Computed values

MgBa$_3$N in Pm$\bar{3}$m was studied in PET-MAD-S 1.6 (machine-learned potential), where its bulk modulus equals 30 GPa.
Within GAM, RuCoSrGe$_2$ in I$\bar{4}$m2 is found to have a theoretical band gap of 0.00 eV.
GaBAs$_2$ in P3m1 was studied in r²SCAN, where its lowest optical phonon at the zone centre (negative if imaginary) equals 83.83 cm⁻¹, its mean lattice thermal conductivity at 300 K equals 47.47 W/(m K), its lattice thermal conductivity across the c axis at 300 K equals 51.61 W/(m K), its lattice thermal conductivity along the c axis at 300 K equals 39.18 W/(m K) and its mean lattice thermal conductivity at 300 K with a single isotope of each element equals 48.96 W/(m K).
HfZrCu in I4mm was studied in GGA-PBEsol, where its formation energy equals -0.15 eV/atom.